First-principles data

LaYO3 (lanthanum yttrium oxide) in Cm by DFT-LDA => minimum distance from O to its nearest neighbors 2.192 Å, longest center-to-vertex distance in the O coordination polyhedron 2.598 Å
VO2(B) in C2/m by GGA-PBEsol => minimum distance from O to its nearest neighbors 1.701 Å, longest center-to-vertex distance in the O coordination polyhedron 2.235 Å
GdGa3O6 (gadolinium gallium oxide) in Cm by GGA-PBE => minimum distance from O to its nearest neighbors 1.834 Å, longest center-to-vertex distance in the O coordination polyhedron 2.317 Å
Ag2CO3 in C2/m by r2SCAN meta-GGA => minimum distance from O to its nearest neighbors 1.293 Å, longest center-to-vertex distance in the O coordination polyhedron 1.297 Å
LuScTa2O8 (lutetium scandium tantalum oxide) in C2 by GGA-PBE => minimum distance from O to its nearest neighbors 1.879 Å, longest center-to-vertex distance in the O coordination polyhedron 1.966 Å
RbOH in P21/m, -0.75% equibiaxial strain in (010) by GGA-PBEsol (remark: doubtful) => minimum distance from O to its nearest neighbors 0.976 Å, longest center-to-vertex distance in the O coordination polyhedron 0.976 Å
ordered Cd0.5Zn0.5WO4 in P2 by GGA-PBEsol => minimum distance from O to its nearest neighbors 1.798 Å, longest center-to-vertex distance in the O coordination polyhedron 2.425 Å
Pb6OTe5 in C2/m by GGA-PBE => minimum distance from O to its nearest neighbors 2.287 Å, longest center-to-vertex distance in the O coordination polyhedron 2.287 Å
TaNbO5 in P2/m by GGA-PBEsol => minimum distance from O to its nearest neighbors 1.805 Å, longest center-to-vertex distance in the O coordination polyhedron 1.922 Å
HfZrTi2O8 in Pm by GGA-PBE => minimum distance from O to its nearest neighbors 1.799 Å, longest center-to-vertex distance in the O coordination polyhedron 2.189 Å
ordered ScTa0.5Nb0.5O4 in P2 by r2SCAN meta-GGA => minimum distance from O to its nearest neighbors 1.878 Å, longest center-to-vertex distance in the O coordination polyhedron 2.200 Å
HAlO2, 2D sheet, -1.2% in-plane uniaxial strain perpendicular to the shortest lattice vector by GGA-PBEsol (remark: doubtful) => minimum distance from O to its nearest neighbors 0.975 Å
kyawthuite (BiSbO4) in C2/c by GGA-PBEsol => minimum distance from O to its nearest neighbors 1.968 Å, longest center-to-vertex distance in the O coordination polyhedron 2.313 Å
InScAl2O6 (indium scandium aluminum oxide) in P21/c by GGA-PBE => minimum distance from O to its nearest neighbors 1.777 Å, longest center-to-vertex distance in the O coordination polyhedron 1.855 Å
LuAlO3 in C2/m by GGA-PBE => minimum distance from O to its nearest neighbors 1.787 Å, longest center-to-vertex distance in the O coordination polyhedron 2.391 Å
ordered Ge0.5Si0.5O2 in C2 by GGA-PBE => minimum distance from O to its nearest neighbors 1.624 Å, longest center-to-vertex distance in the O coordination polyhedron 1.769 Å